Simulation summary

Task: estimate the r2SCAN result for AgAuNb2Sc2 (Cm).
Answer: density of states within about 0.2 eV of the Fermi level 0.730 states/eV per atom

Q: What does PBEsol give for the (100) surface of Zn2BVAs4 (I-4) (5.3 Å film)?
A: The mean distance to the nearest neighbour is 2.243 Å, the distance between the film's outermost nuclei is 4.330 Å and the shortest distance between two atoms is 2.092 Å.

Q: What does PBE give for the ZnCdSb3I (0 1 0) surface (Cc) (5.0 Å thick film)?
A: The electron affinity is 3.28 eV.

In the lab, ZnSiO3 (orthorhombic, Pbca) shows a formation enthalpy of -1232 kJ/mol.
Q: What does MACE-MPA-0 (machine-learned potential) give for ZnSiO3 (C2/m)?
A: The formation energy is -2.18 eV per atom.

Task: estimate the PBEsol result for the neutral point defect V(Sb) in LaYSb2Te2 (P4mm) (24-atom supercell, elemental reference states) (remark: doubtful).
Answer: formation energy 1.28 eV

Task: estimate the revPBE+D3(BJ) result for a two-dimensional crystal of BiSbSe3 (R3m) (thickness of 2 layers) (remark: doubtful).
Answer: ionization energy 5.23 eV

Q: What does rev-vdW-DF2 give for the point defect As(Se) in ordered W0.5Mo0.5Se0.5S0.5Te (P3m1) (1/4 substitution)?
A: The lattice constant a is 3.399 Å, the lattice constant c is 13.04 Å, the mean distance from the doped site to its 3 nearest neighbours is 2.533 Å and the change in volume per atom is -1.131 %.

Task: estimate the LDA result for the point defect Sr(Mg) in Mg3CaO8 (R-3) (1/12 substitution) (remark: doubtful).
Answer: substitution energy 0.14 eV

As measured, GaInO3 (β-Ga2O3 type, C2/m) has a band gap of 3.3 eV (approximate).
Q: What does mBJ give for GaInO3 (R-3)?
A: The calculated widest gap near the Fermi level is 3.749 eV and the calculated gap between filled and empty levels is 3.749 eV.

Q: What does PBE give for the (110) surface of AgCuNiSn (F-43m) (4.4 Å film)?
A: The surface energy is 0.80 J/m².

Q: What does MACE-MPA-0 (machine-learned potential) give for InAgRb2Br6 (Fm-3m)?
A: The formation energy is -1.27 eV per atom.

Q: What does LDA give for the InAlSc4N6 (0 1 0) surface (C2/m) (9.4 Å thick film) (remark: doubtful: it includes the strain energy of another functional's geometry)?
A: The surface energy is 2.84 J/m².

Experiment gives SnS2 (P-3m1) a formation enthalpy of -167.4 kJ/mol (298 K).
Task: estimate the MACE-MPA-0+D3(BJ) (machine-learned potential) result for SnS2 (Fd-3m).
Answer: formation energy -0.56 eV per atom

Task: estimate the SCAN result for a sheet of MoSe2.
Answer: electron affinity 3.80 eV

Task: estimate the PBE result for the neutral point defect V(Si) (site 1 of 2) in Pd2Si (P31m) (27-atom supercell).
Answer: density of states within about 0.4 eV of the Fermi level 0.343 states/eV per atom

Q: What does PET-OMAD-S (machine-learned potential) give for SbVTe4 (Pmn21)?
A: The bulk modulus is 26 GPa.

Task: estimate the PBEsol result for ordered Mg0.5Zn0.375Cd0.125Te (R3m).
Answer: hole mass (harmonic mean over directions) 0.247 m_e, shear modulus (Hill average) 15.22 GPa, Young's modulus (Hill average) 40.63 GPa, elastic constant C11 64.87 GPa, elastic constant C12 30.09 GPa and elastic constant C13 27.02 GPa

As measured, ZrO2 (tetragonal, P42/nmc) has a mean surface energy of 0.9 J/m² (powder, nanostructure, surface enthalpy, nanocrystalline, area from XRD crystallite size, oxide melt solution calorimetry).
Q: What does PBEsol give for the ZrO2 (1 0 0) surface (P42/nmc) (3.6 Å thick film)?
A: The surface energy is 0.94 J/m².

Q: What does LDA give for a neutral Ag vacancy in hexagonal Ag2O (P-3m1) (27-atom cell)?
A: The density of states within about 0.4 eV of the Fermi level is 0.583 states/eV per atom.

Q: What does vdW-DF-cx give for ordered Ge0.5Si0.5O2 (Cmmm)?
A: The calculated smallest direct gap is 2.454 eV.

Task: estimate the PBE0@PBE result for a two-dimensional crystal of AlCl3 (C2/m) (thickness of 2 layers).
Answer: electron affinity 1.56 eV

Task: estimate the r2SCAN result for a neutral O vacancy (next to 2 Hf and 1 Ti) in HfTiO4 (P21/m) (24-atom cell, from the pure elements).
Answer: formation energy 6.05 eV

Q: What does PBE+D3(BJ) give for the neutral point defect H(i) in MoNbSe4 (P-3m1) (36-atom supercell) (remark: doubtful: the cell's symmetry or starting geometry may have kept it from a lower structure)?
A: The largest shift of a host atom is 0.085 Å.

Q: What does PET-MAD-S 1.6 (machine-learned potential) give for GaAl2Au3Te6 (Cm)?
A: The formation energy is -0.26 eV per atom.